crystal, space group, system, theory, remark, result
rhombohedral CdMn2O6Sn, R3, -, PBE, -, E_form -1.4 eV per atom
SnSiS4, Fmm2, -, PBE, doubtful, hole effective mass (harmonic mean over directions) 1.897 m_e
orthorhombic ordered PbHf0.5Ti0.5O3, Imm2, -, LDA+U, -, lowest zone-center optical phonon frequency (negative if imaginary) -101.3 cm^-1
cubic perovskite SrNbO3, Pm-3m, -0.5% uniaxial strain along [110], PET-OMAD-S (machine-learned potential), -, lowest zone-center optical phonon frequency (negative if imaginary) 73.84 cm^-1
monoclinic Fe6Ru, C2/m, -, LDA, -, total magnetic moment per atom 2.0 Bohr magnetons per atom
monoclinic HfO8Sn3, Cm, -, PBEsol, -, Sn-site bond distance averaged over the first neighbor shell 2.073 angstrom
monoclinic Cd2O6SSe, Pm, -, HSE06@PBE, -, computed band-gap energy 3.8 eV
tetragonal InNaO, P4/mmm, -, r2SCAN+rVV10, -, V/N 16 Å3/atom
InGaAlP3, Imm2, -, GFN1-xTB (tight binding), -, V/N 23 Å3/atom
HfSnO4, P21212, -, PBEsol, "doubtful: the cells may differ in a second way, such as a distortion that only some of them made, so their differences needn't come from the stated change", ρ_calc 8.314 g cm⁻³; ⟨dNN⟩ 2.034 angstrom; a 4.875 angstrom; unit-cell edge length b 5.189 angstrom; unit cell dimension c 5.704 angstrom; avg. NN distance at the Sn site (7 neighbors) 2.248 angstrom
rhombohedral Be3CdS3Se, R3m, -, PBEsol, -, average electron effective mass 0.39 m_e
tetragonal Ga2O2Se, I4/mmm, -, SevenNet-0 (machine-learned potential), -, V/N 14 Å3/atom